Q: What does RPBE//rev-vdW-DF2 give for the surface reaction CH2CH2OH_ads → CH2CHOH_ads + H_ads on single-crystal Ir(111)?
A: The activation barrier from the adsorbed reactant is 0.55 eV.

Q: What does optB88-vdW//rev-vdW-DF2 give for the reaction SiBr2Cl* → SiBr2* + Cl* on Si-terminated C49-TiSi2(021) (axes a < c < b) (remark: the same calculation in rev-vdW-DF2 missed its lab check; the saddle has no imaginary mode on a rigid slab; the barrier may be too low, as DFT didn't follow the whole path)?
A: The activation barrier from the adsorbed reactant is 0.42 eV.

Task: estimate the r2SCAN+rVV10//rev-vdW-DF2 result for the surface reaction SiCl3_ads → SiCl2_ads + Cl_ads on single-crystal Ru(0001) (remark: the same calculation in rev-vdW-DF2 missed its lab check).
Answer: activation barrier from the adsorbed reactant 0.17 eV

Task: estimate the RPBE//rev-vdW-DF2 result for the dissociation of Mo(NH2)F* into MoF* and NH2* on Mo/N-terminated β-Mo2N(001).
Answer: activation barrier from the adsorbed reactant 0.87 eV